DFT results

Crystal & System & Theory & Remark & Result \\
\hline
gaseous Ir(NMe2)⁺ & cation of: (dimethylamido)iridium & ωB97M-V//ωB97X-D3(BJ) & a ground state's spin is unsure & spin multiplicity of the lowest electronic state 2 \\
gaseous WO(NH2)2⁻ & anion of: diamidooxotungsten & ωB97M-V//ωB97X-D3(BJ) & - & spin multiplicity of the lowest electronic state 2 \\
gaseous VFCl3 & - & ωB97M-V//PBE0-D3(BJ) & - & ground-state spin multiplicity, M = 2S + 1 2 \\
gaseous FeBr2(CO)⁻ & anion of: dibromo(carbonyl)iron & ωB97M-V//ωB97X-D3(BJ) & - & spin multiplicity of the lowest electronic state 4 \\
gaseous RuH2(CO)⁻ & anion of: carbonyldihydridoruthenium & ωB97M-V//ωB97X-D3(BJ) & - & spin multiplicity of the lowest electronic state 2 \\
gaseous Mo(C6H6)(CO)2⁺ & cation of: (benzene)dicarbonylmolybdenum & ωB97M-V//ωB97X-D3(BJ) & - & spin multiplicity of the lowest electronic state 2 \\
gaseous Ru(nacnac)3 & nacnac: N,N'-dimethyl-2,4-pentanediiminato & ωB97M-V//PBE0-D3(BJ) & - & ground-state spin multiplicity, M = 2S + 1 2 \\
gaseous Co(EtCp)⁺ & cation of: (ethylcyclopentadienyl)cobalt & ωB97M-V//ωB97X-D3(BJ) & - & spin multiplicity of the lowest electronic state 4 \\
gaseous MoCpCl(CO)2⁻ & anion of: dicarbonylchloro(cyclopentadienyl)molybdenum & ωB97M-V//ωB97X-D3(BJ) & - & spin multiplicity of the lowest electronic state 2 \\
gaseous CuF(NH2)⁺ & cation of: amidofluorocopper & ωB97M-V//ωB97X-D3(BJ) & a ground state's spin is unsure & spin multiplicity of the lowest electronic state 3 \\
gaseous Mo(CO)3⁺ & cation of: tricarbonylmolybdenum & ωB97M-V//ωB97X-D3(BJ) & - & spin multiplicity of the lowest electronic state 2 \\
gaseous Ru(CO)(PH3) & name: carbonyl(phosphine)ruthenium & ωB97M-V//ωB97X-D3(BJ) & a ground state's spin is unsure & spin multiplicity of the lowest electronic state 3 \\